Simulation summary

Q: What does r²SCAN+rVV10 give for the (010) surface of LiSrAl2 [Cmcm]?
A: The surface energy is 0.63 J/m².

Task: estimate the DFT (r2SCAN) result for triclinic LaBaTlSi3O9 [P-1].
Answer: bulk modulus 62 GPa

Task: estimate the PBEsol, harmonic result for tetragonal Al3AuLa [I4mm] (element: Au).
Answer: lowest optical phonon at Γ (negative if imaginary) by PBEsol 82 cm⁻¹, highest phonon at Γ without the LO shift by PBEsol 348 cm⁻¹, lowest phonon among the waves that double the cell (negative if imaginary) by PBEsol 58 cm⁻¹, most imaginary phonon (negative, or 0 if there is none) by PBEsol 0 cm⁻¹, top of the phonon spectrum by PBEsol 351 cm⁻¹ and mean phonon frequency by PBEsol 192 cm⁻¹

Q: What does hybrid DFT (HSE06) give for monoclinic CdCuK2SiAs3 [Pm]?
A: The computed band gap is 0.81 eV.

Q: What does DFT (r2SCAN) give for cubic WKO3 [Pm-3m]?
A: The density is 7.45 g/cm³, the energy above competing phases is -8 meV/atom, the cohesive energy is 5.80 eV/atom and the states at Fermi level is 0.20 per eV per atom.

Q: What does r²SCAN, without spin-orbit coupling, averaged at 300 K, over all directions give for GeSiAs2 [P2/m]?
A: The mean hole mass is 0.45 mₑ.

Q: What does hybrid DFT (HSE06) give for Hf2TiNb3O9N3 [P21]?
A: The computed band gap is 3.58 eV.

Q: What does a model fitted to full electron-phonon transport (PBEsol, on bands fitted to HSE06's, with spin-orbit coupling) give for orthorhombic ScTeI [Pmmn] (carriers: electrons)?
A: The peak power factor with electrons is 6 μW/(cm K²).

Q: What does DFT (r2SCAN) give for cubic AlV6As [F4132]?
A: The computed band gap is 0.00 eV.

Task: estimate the hybrid DFT (HSE06) result for monoclinic HfDy16CaSe8S19 [Cm] (remark: 4f levels left out).
Answer: computed band gap 0.96 eV

Task: estimate the Meep, on r²SCAN result for tetragonal BiSnCo2Hf2 [P-4m2].
Answer: wire-grid extinction ratio at 365 nm 43.8 dB and wire-grid transmittance at 365 nm 62 %

Task: estimate the DFT (r2SCAN) result for Bi3Pt3O11 [Pn-3].
Answer: bulk modulus 161 GPa

Q: What does hybrid DFT (HSE06) give for triclinic Na4PoO5 [P-1]?
A: The computed band gap is 2.68 eV.

Task: estimate the Boltzmann equation in r²SCAN+U result for monoclinic FeMnBaF7 [P21/c] (remark: without scattering by spins).
Answer: ratio of the lattice thermal conductivity in r2SCAN+U at 300 K in the best direction to that in the worst 1.2, lattice thermal conductivity in r2SCAN+U at 300 K in the worst direction 1.01 W/(m K) and mean lattice thermal conductivity at 300 K by the Boltzmann equation in r2SCAN+U 1.09 W/(m K)

Task: estimate the a learned potential, on a structure that the potential relaxed and DFT didn't result for orthorhombic B5CN4 [Pmm2].
Answer: volume by a learned potential, on a structure that it relaxed and DFT didn't 6.01 Å³ per atom, formation energy by a learned potential, on a structure that it relaxed and DFT didn't -1.001 eV per atom and energy above rivals by a learned potential, on a structure that it relaxed and DFT didn't 82 meV per atom

Task: estimate the DFT (r2SCAN) result for Zr4CN3 [Pm-3m].
Answer: bulk modulus 256 GPa